Calculated properties

Q: What does DFT-r2SCAN give for the LuBO₃(13-42) surface [P6₃/m]?
A: The surface energy per unit area is 1.05 J m⁻².

Q: What does r²SCAN+rVV10 give for the MgCd₂As₂(101) surface [P4₂/nmc]?
A: The surface energy per unit area is 0.55 J m⁻².

Q: What does DFT-r2SCAN give for the Sc₂SnS₅(100) surface [C2/m]?
A: The surface energy per unit area is 0.25 J m⁻².

Task: estimate the DFT-r2SCAN result for the Hf₃W₂Si₃B(10-10) surface [P6₃/mcm].
Answer: surface energy per unit area 1.98 J m⁻²

Task: estimate the DFT-r2SCAN result for the YAl₃Ge₃(0001) surface [R-3].
Answer: surface energy per unit area 0.91 J m⁻²

Task: estimate the DFT-r2SCAN result for the (100) surface of PdSbAs [P213].
Answer: surface energy per unit area 0.71 J m⁻²

Task: estimate the DFT-r2SCAN result for the LiCu₂S₂(110) surface [I-42d].
Answer: surface energy per unit area 0.46 J m⁻²

Task: estimate the DFT-r2SCAN result for the Al₂Ti₃Si₂O₁₃(11-21) surface [P31m] (remark: may be polar).
Answer: surface energy per unit area 1.22 J m⁻²

Q: What does DFT-r2SCAN give for the Tl₃InSb₂Te₂Se₄(01-13) surface [P3m1]?
A: The surface energy per unit area is 0.20 J m⁻².

Q: What does DFT-r2SCAN give for the Ta₂NbB₂(111) surface [Cmmm]?
A: The surface energy per unit area is 3.58 J m⁻².

Q: What does DFT-r2SCAN give for the (100) surface of CaTa3ON5 [Ama2]?
A: The surface energy per unit area is 1.25 J m⁻².

Q: What does DFT-r2SCAN give for the Si₅C₆(10-12) surface [R-3c]?
A: The surface energy per unit area is 2.75 J m⁻².

Q: What does DFT-r2SCAN give for the RbSbF₄(151) surface [Ama2]?
A: The surface energy per unit area is 0.23 J m⁻².

Task: estimate the DFT-r2SCAN result for the CdTiO₃(10-14) surface [R3c].
Answer: surface energy per unit area 1.17 J m⁻²

Q: What does DFT-r2SCAN give for the Li₃Pt₂In₃(100) surface [P-4m2]?
A: The surface energy per unit area is 0.86 J m⁻².

Q: What does DFT-r2SCAN give for the Sc₁₅Ru₂₀In₄Ga(110) surface [I4/m]?
A: The surface energy per unit area is 1.92 J m⁻².

Task: estimate the DFT-PBEsol result for the (01-11) surface of Ba2LaAs2Cl [P-3m1].
Answer: surface energy per unit area 0.53 J m⁻²

Task: estimate the r²SCAN+rVV10 result for the (100) surface of InAlTe2 [I4/mcm].
Answer: surface energy per unit area 0.29 J m⁻²

Task: estimate the DFT-r2SCAN result for the (213) surface of La9Bi7O16Se8 [Amm2].
Answer: surface energy per unit area 0.69 J m⁻²

Q: What does DFT-r2SCAN give for the Cu₃AlS₄(211) surface [I-42m]?
A: The surface energy per unit area is 0.68 J m⁻².

Q: What does r²SCAN+rVV10 give for the TlAlTe₂(110) surface [I4/mcm] (remark: may be polar)?
A: The surface energy per unit area is 0.62 J m⁻².

Q: What does DFT-r2SCAN give for the W₅B₄C₃(20-21) surface [P-6m2]?
A: The surface energy per unit area is 3.75 J m⁻².

Task: estimate the r²SCAN+rVV10 result for the NbVO₅(110) surface [P4].
Answer: surface energy per unit area 1.01 J m⁻²

Task: estimate the DFT-r2SCAN result for the Be₃AlPSe₃(010) surface [Pmn2₁].
Answer: surface energy per unit area 0.52 J m⁻²

Task: estimate the r²SCAN+rVV10 result for the Ba₂CdTe₄(010) surface [Pc].
Answer: surface energy per unit area 0.52 J m⁻²

Task: estimate the r²SCAN+rVV10 result for the NF₃(210) surface [P2₁3].
Answer: surface energy per unit area 0.07 J m⁻²

Task: estimate the DFT-r2SCAN result for the BaFe₃PtSb₁₂(11-20) surface [R-3] (NSP calculation) (remark: may be polar).
Answer: surface energy per unit area 0.99 J m⁻²

Task: estimate the DFT-r2SCAN result for the Li₂Ti₃Pd₂AuIn₃(100) surface [I-4m2].
Answer: surface energy per unit area 1.59 J m⁻²

Task: estimate the DFT-r2SCAN result for the TiWRe₂(211) surface [Fm-3m].
Answer: surface energy per unit area 3.69 J m⁻²

Task: estimate the DFT-r2SCAN result for the Ti₃Se₄(11-20) surface [P6₃/m].
Answer: surface energy per unit area 0.56 J m⁻²

Task: estimate the DFT-PBEsol result for the (102) surface of Ba6SrBi3F8 [P4/mmm].
Answer: surface energy per unit area 0.44 J m⁻²

Q: What does DFT-r2SCAN give for the Cu₈GeS₆(110) surface [Pmn2₁]?
A: The surface energy per unit area is 0.29 J m⁻².